amorphous SiO<sub>2</sub> with 4.1 OH groups/nm², C atom (in a molecule with no bond to the surface; bonded to 3 H and N; one of 6 alike) of intact adsorbed HfCp(NMe2)3, areal coverage of 0.69 per square nanometer
functional: r2SCAN+rVV10
remark: one small patch, and a learned potential made the glass; the surface is metastable, as it has a lower form; at best metastable, as a reacted form is lower
carbon–hydrogen bond length: 1.10 Å
carbon–nitrogen bond length: 1.46 Å
height along the surface normal, measured from the adsorbate-free slab's topmost heavy atom: 1.9 Å